DFT results

Ru(0001)-(2×2) with 0.25 ML of O in hcp sites, Si atom (bonded to 4 Cl) of intact adsorbed SiCl4, coverage 0.99 per nm²; PBEsol ΔSCF on r2SCAN+rVV10 geometries (remark: not checked against measurements; at best metastable, as a reacted form is lower); Si 2p3/2 BE shift from Si with 4 bonded Cl neighbors in SiCl<sub>4</sub> vapor (WF of the adsorbate-free surface added): -1.59 eV
aqueous reaction with reactants H<sub>3</sub>PO<sub>4</sub> and SiH<sub>2</sub>(OSiH<sub>3</sub>)<sub>2</sub> and products P(O)(OH)<sub>2</sub>(OSiH<sub>2</sub>OSiH<sub>3</sub>) and SiH<sub>3</sub>(OH), undissociated molecules at 1 mol/L in pure water, no explicit solvent; DLPNO-CCSD(T)/CBS//B3LYP-D4 plus ωB97M-V/SMD solvation (remark: checked against only a few measurements); free energy of reaction ΔG<sub>r</sub> (T = 25 °C): 11.4 kJ mol⁻¹
gaseous WSF3, name: trifluorosulfidotungsten; binary-encounter-Bethe (BEB) theory on Hartree-Fock orbitals with an ωB97M-V threshold (remark: not checked against measurements; Hartree-Fock's electronic state may differ from DFT's); Maxwellian electron-impact ionization rate coefficient at T<sub>e</sub> = 2 eV: 1.9e-16 m³/s; Maxwellian electron-impact ionization rate coefficient at T<sub>e</sub> = 3 eV: 1.5e-15 m³/s; Maxwellian electron-impact ionization rate coefficient at T<sub>e</sub> = 5 eV: 1e-14 m³/s; Maxwellian electron-impact ionization rate coefficient at T<sub>e</sub> = 10 eV: 5.6e-14 m³/s
gaseous RuOCl3⁻, singlet, anion of: trichlorooxoruthenium; ωB97X-D3(BJ); Hirshfeld charge on Ru: 0.45 e; Hirshfeld charge on O: -0.34 e; partial charge per Cl atom (Hirshfeld): -0.37 e
thermal atomic layer deposition of Mo<sub>3</sub>Si from MoI<sub>4</sub> followed by SiH<sub>3</sub>N(CH<sub>3</sub>)<sub>2</sub> on the Si-terminated Mo<sub>3</sub>Si(110) surface, doses: 10 Pa for 2 s then 100 Pa for 10 s, with 5 s purges; a mean-field microkinetic model on rev-vdW-DF2 (worse than guessing on published processes) (remark: this model missed its lab check; growth from the precursor alone may be false; some by-products' volatility is assumed; saturation is unsure, as dense layers rebuild the surface; by-products leave only because the model's crowding weakens their binding; self-limited growth, off the film's composition, with solid C favoured); net Mo loading per cycle at T = 100 °C: 6.5 atoms/nm²; net Si loading per cycle at T = 100 °C: 13 atoms/nm²
a-InZnO (In:Zn = 5:1), H atom (of a hydroxyl; nearest O at 0.976 and 2.01 Å; its O has In at 2.27 Å (which has 5 O), In at 2.39 Å (6 O), In at 2.43 Å (6 O)) at interstitial H (charge +1; as a hydroxyl; nearest metals In at 2.4 Å, In at 2.5 Å, In at 2.6 Å, In at 2.8 Å and In at 3.3 Å); r²SCAN (remark: such values missed their lab check, which had only other elements; a learned potential made the glass); nuclear quadrupole coupling constant C_Q of ²H: 0.264 MHz; electric field gradient asymmetry parameter: 0.06
an O vacancy in amorphous InGaZnO4 of low density (5.53 g/cm³), 168-atom sample no. 2; DD-PBE0 + transition-state theory with r2SCAN prefactors (remark: a learned potential made the glass; not checked against measurements); log10(D [cm²/s]) (q = +2, T = 100 °C): -22.9; log10(D [cm²/s]) (q = +2, T = 200 °C): -18.2; log10(D [cm²/s]) (q = +2, T = 300 °C): -15.3; log10(D [cm²/s]) (q = +2, T = 400 °C): -13.3
antipolar orthorhombic (Pbca) ZrO2 with Lu on 18.8% of the cation sites and compensating vacancies on 4.69% of the O sites, stress-free, one quasi-random Zr26Lu6O61 cell; GGA-PBEsol (remark: not checked against measurements; a more distorted form of the stress-free antipolar phase is lower); min(a<sub>pc</sub>, b<sub>pc</sub>, c<sub>pc</sub>): 5.097 Å; b<sub>pc</sub> (a<sub>pc</sub> ≤ b<sub>pc</sub> ≤ c<sub>pc</sub>): 5.112 Å; longest pseudocubic lattice parameter: 5.230 Å
CuAu-I ordered InGaAs<sub>2</sub>, Ir<sub>Ga</sub>, net spin 0 μB at charge +2 and 1 μB at charge +1; DD-r2SCAN + one-dimensional multiphonon theory with HSE06 coupling (remark: such values missed their lab check badly, and real capture can be far faster); direct multiphonon-emission cross section for valence-band hole capture at 300 K, q = +1: 3.8e-15 cm²
dehydrated amorphous SiO<sub>2</sub> with strained, exposed Si sites and 1.4 free OH/nm², C atom (bonded to H, C and N; one of 2 alike) of intact adsorbed imidazole, coverage 0.69 per nm²; r2SCAN ΔSCF on r2SCAN+rVV10 geometries (remark: its lab check passed, but had no case like this; one small patch, and a learned potential made the glass; the surface is metastable, as it has a lower form); E<sub>B</sub>(C 1s) (adsorbate-free surface E<sub>vac</sub> = 0, calibrated to one experimental line): 292.65 eV
stack of amorphous SiO2 on β-Ga2O3(010), interface 2; r²SCAN (remark: one small model of the interface; the same calculation in HSE06 missed its lab check); valence band offset (VBM of β-Ga2O3 less that of amorphous SiO2): -0.24 eV; conduction band offset (CBM of amorphous SiO2 less that of β-Ga2O3): 3.58 eV
monoclinic HfO2 (space group P21/c), Al on Hf's site next to interstitial H, charge -2, C1 symmetry, local vibrational mode: the 2nd highest of 3; RPBE at r2SCAN's lattice; ω<sub>harm</sub>: 1302 1/cm
Nb(110) with 3.3×10¹⁴ cm⁻² F adsorbed on the terrace, etch step *NbF2 + *F → NbF3(g) (the Nb is an adatom, and takes F from the terrace), 1.23 nm² cell; r2SCAN+rVV10 (remark: not checked against measurements); energy of reaction to the adsorbed products, desorption energy not included: 0.64 eV
(001)-oriented SrIrO<sub>3</sub>/P4mm-KNbO<sub>3</sub>/SrIrO<sub>3</sub> heterostructure with SrO-terminated electrodes under short-circuit boundary conditions, 17 cation planes thick, ending in NbO2, cubic perovskite SrIrO3 strained to fit the film, abrupt single-domain model, at the interface that the polarization points toward; r2SCAN+rVV10 (remark: not checked against measurements); areal density of contacts between niobium in the film and oxygen in the electrode: 6.3 per nm²; smallest interatomic separation between film-side Nb and electrode-side O: 1.91 Å; average Nb(film)–O(electrode) contact distance: 1.91 Å; areal density of contacts between oxygen in the film and strontium in the electrode: 25.4 per nm²; smallest interatomic separation between film-side O and electrode-side Sr: 2.91 Å; average O(film)–Sr(electrode) contact distance: 2.91 Å
Co native oxide surface model: wurtzite CoO(0001), 5.7 OH/nm², all bridging, reaction Ru(dmbd)(CO)3 → C9H9O3Ru* + H* (by C-H scission; Ru(dmbd)(CO)3 = tricarbonyl(2,3-dimethylbutadiene)ruthenium), 1.40 nm² cell, gas at 10 Pa; transition-state theory on HSE06-D3(BJ)//r2SCAN+rVV10 (remark: r2SCAN+rVV10 missed its lab check on sticking probabilities; a lower path may exist; with estimated vibrations); log10 of the forward rate constant from the adsorbed state (s⁻¹) at 250 °C: 2.1
elementary step SiF<sub>3</sub>CH<sub>3</sub>* + * → CH<sub>3</sub>* + SiF<sub>3</sub>* on Si-terminated NiSi<sub>2</sub>(111); harmonic transition-state theory on RPBE//rev-vdW-DF2 (remark: the reactant is unbound in this method, so this means little); lg(k<sub>fwd</sub>/s⁻¹) at 200 °C: -10.3; lg(k<sub>fwd</sub>/s⁻¹) at 300 °C: -6.5; lg(k<sub>fwd</sub>/s⁻¹) at 400 °C: -3.8
a-Ta<sub>2</sub>O<sub>5</sub> with a surface OH coverage of 4.7 per nm², reaction O-H* + MoCl5 → O-MoCl4* + HCl at a full inhibitor layer of acetylacetone (enol) (bound by Hacac + OH* → C5H7O2* + H2O; 3.1 per nm²), 1.27 nm² cell, gas at 10 Pa; transition-state theory on rev-vdW-DF2//r2SCAN+rVV10 (remark: not checked against measurements; one patch of a glass that a learned potential made; the slab has a lower form; with estimated vibrations); lg(r<sub>net</sub> / s⁻¹) per site, competing pathways excluded, T = 250 °C: -4.5; lg(r<sub>net</sub> / s⁻¹) per site, competing pathways excluded, T = 400 °C: -3.6; lg(r<sub>net</sub> / s⁻¹) per site, competing pathways excluded, T = 550 °C: -3.0
gas-phase elimination of atomic bromine from SnCl<sub>2</sub>Br⁺ yielding SnCl<sub>2</sub>⁺; ωB97M-V//ωB97X-D3(BJ) (remark: not checked against measurements); ΔE<sub>diss</sub>(0 K): 2.68 eV
Ir (space group Fm-3m, cubic), S substituting for Ir at the (111) coherent twin boundary; PBEsol on r2SCAN geometries (remark: not checked against measurements; a lower structure may be missing); E<sub>seg</sub> at the site nearest the fault plane, negative for binding: -0.190 eV
bare a-Al<sub>2</sub>O<sub>3</sub> slab, reaction Al(Me2amd)* + H(Me2amd)(g) → Al(Me2amd)2* + H* (on O) (Me2amd = N,N'-dimethylacetamidinate) at a top Al atom (originally bonded to 3 O), 1.11 nm² cell; r2SCAN+rVV10 (remark: not checked against measurements; a state may be metastable; crowded by its periodic images; one patch of a glass that a learned potential made); reaction energy of the ligand's uptake: -1.36 eV
a-In–Ga–Zn–O with cation ratio In:Ga:Zn = 1:1:2, Ga atom (bonded to 4 O at 1.83 to 1.97 Å), defect-free, quenched sample 5; r2SCAN with semicore states (remark: such values missed their lab check; a learned potential made the glass); gallium-71 quadrupolar coupling C_Q: 16.0 MHz
cubic BAs (space group F-43m), Cl on As's site; r2SCAN with HSE06 band edges; max. stable charge state q: 2 e
fully strained (unrelaxed in-plane) epitaxial Rh layer on Pt(110); GGA-PBEsol (remark: the same calculation in r2SCAN+rVV10 missed its lab check on wetting); energy per atom to add ML 1, referenced to strain-free bulk metal (negative if wetting): 0.25 eV; layer 2 addition energy per atom, relative to the equilibrium bulk metal: 0.19 eV; layer 3 addition energy per atom, relative to the equilibrium bulk metal: 0.02 eV; Δγ = (E<sub>ML</sub>/sub − E<sub>sub</sub> − N E<sub>bulk</sub>)/A: 0.36 J/m2; per-atom atomization energy of the first adsorbed monolayer, to free atoms and the bare substrate: 6.43 eV; energy per film atom to move the first monolayer from on top of the substrate to just below its top layer: -0.16 eV
homogeneous gas-phase protolytic reaction between MoCl<sub>4</sub> and N<sub>2</sub>H<sub>4</sub> producing Mo(NH<sub>2</sub>NH)Cl<sub>3</sub> and HCl; transition-state theory with Eckart tunneling on CCSD(T)//ωB97X-D3(BJ) (remark: the same calculation in ωB97M-V missed its lab check on rates; overstated, as the saddle lies below the reactants; its basis overbinds saddles with such heavy atoms, so the barrier is probably too low); log10 k<sub>HPL</sub> at 100 °C (k in cm³/molecule/s): -10.6; log10 k<sub>HPL</sub> at 200 °C (k in cm³/molecule/s): -11.3; log10 k<sub>HPL</sub> at 300 °C (k in cm³/molecule/s): -11.7; log10 k<sub>HPL</sub> at 400 °C (k in cm³/molecule/s): -11.9
TaCl<sub>2</sub>* + H* → TaCl* + HCl* on Al-terminated Al<sub>3</sub>Ta(110); r2SCAN+rVV10//rev-vdW-DF2 (remark: this method puts whole depositions too far uphill); ΔE<sub>rxn</sub> (species adsorbed separately): 1.69 eV
periodic bulk crystal of InF<sub>3</sub> (space group R-3c), etch reaction InF3(s) + 2 pyridine(g) → InF3(py)2(g) (py = pyridine); rev-vdW-DF2//r2SCAN+rVV10 (remark: only r2SCAN+rVV10 has a lab check's verdict); overall reaction energy per atom removed: 0.38 eV
Al(CH<sub>3</sub>)<sub>2</sub> adsorbed on Ru-precovered (22.3 nm⁻²) Al-terminated RuAl(100), 1.07 nm² cell; r2SCAN+rVV10//rev-vdW-DF2 (remark: the same calculation in rev-vdW-DF2 missed its lab check on clean surfaces; the program warned about an electronic state; an adsorbed state may be short-lived; the layer is metastable); formation energy (reference species: Al(s), CH<sub>4</sub>(g), H<sub>2</sub>(g)): -1.87 eV; change in adsorption energy relative to the clean surface (positive = weaker binding): -2.75 eV
clean TiN (100) facet, methanethiol adsorbed, 1.16 nm² cell; transition-state theory on r2SCAN+rVV10 (remark: not checked against measurements); Arrhenius activation energy of molecular desorption at 250 °C: 0.70 eV; log10 of the prefactor of molecular desorption in s⁻¹ at 250 °C: 16.1; log10 of the rate constant for non-dissociative desorption in s⁻¹ at 150 °C: 7.8; log10 of the rate constant for non-dissociative desorption in s⁻¹ at 250 °C: 9.4; log10 of the rate constant for non-dissociative desorption in s⁻¹ at 350 °C: 10.4; log10 of the rate constant for non-dissociative desorption in s⁻¹ at 450 °C: 11.2
BeO (space group P6<sub>3</sub>mc, hexagonal), (0001) I1 intrinsic stacking fault, under 2% compressive biaxial strain in the plane; LDA on r2SCAN geometries; fault-induced potential step ΔV (electron potential energy), crossing towards the cation face: -0.100 eV
amorphous In-Ga-Zn oxide (In:Ga:Zn = 1:4:1), O atom (bonded to 2 In and 2 Ga; to 2 In and 1 Ga without the defect; 3.16 Å from the defect) at an O vacancy holding two H (charge +2; as one H on metal and a hydroxyl; the missing O was bonded to 3 Ga; nearest metals Ga at 1.8 Å, Ga at 2.4 Å, Ga at 2.8 Å, Ga at 2.9 Å and Ga at 3.1 Å); LAK on r2SCAN geometries (remark: such values missed their lab check; a learned potential made the glass); oxygen-17 quadrupolar coupling C_Q: 4.05 MHz
gas-phase dissociative electron attachment e⁻ + SiH2(SMe2) → SiH(SMe2) + H⁻; r2SCAN-D4//ωB97X-D3(BJ) (remark: not checked against measurements); thermochemical onset at 0 K: 2.42 eV
4H-SiC, B<sub>Si</sub>, 4H polytype, hexagonal (h) Si site, charge -1, no free-carrier scattering, 1e20 defects/cm³, averaged over directions; PBEsol (partly with r2SCAN force constants) + T-matrix and Boltzmann transport (remark: the same calculation in r2SCAN missed its lab check on dopants that give free carriers; the defect's scattering is probably a little low); κ<sub>lat</sub> at 300 K with boundary scattering (L = 20 nm): 28.1 W m⁻¹ K⁻¹; κ<sub>lat</sub> at 300 K with boundary scattering (L = 100 nm): 75.1 W m⁻¹ K⁻¹; κ<sub>lat</sub> at 300 K with boundary scattering (L = 1000 nm): 184 W m⁻¹ K⁻¹